Compound & Symmetry & Theory & Calculated E$_g$ [eV] \\
\hline
tetragonal Sc$_2$HfCu & P4/mmm & DFT (LDA) & 0.0 \\